Q: What does PBEsol give for Al3Ga3Ag2 [P-4m2, No. 115]?
A: The D(E) averaged from about 0.2 eV below to about 0.2 eV above EF is 0.355 states/eV per atom.

Task: estimate the PBE+D3(BJ) result for TaHfVS6 [P3m1, No. 156] (+2% uniaxial strain along [1-100], other dimensions held).
Answer: D(E) averaged from about 0.2 eV below to about 0.2 eV above EF 0.356 states/eV per atom, spin polarization P close to the Fermi level 41.88 %, max. atomic spin moment ms 1.137 μ_B, energy relative to the unstrained structure 3.217 meV atom⁻¹ and axial stress under uniaxial loading (tensile positive) 2.853 GPa

Q: What does PBE+D2 give for NbMoS4 [P-6m2] (+1.5% uniaxial strain along [11-20], other dimensions held)?
A: The D(E) averaged from about 0.2 eV below to about 0.2 eV above EF is 0.437 states/eV per atom.

Q: What does rVV10 give for Sn2SiC [R3m] (at 4 GPa)?
A: The D(E) averaged from about 0.2 eV below to about 0.2 eV above EF is 0.407 states/eV per atom and the ⟨vF⟩ is 6.981 10⁵ m/s.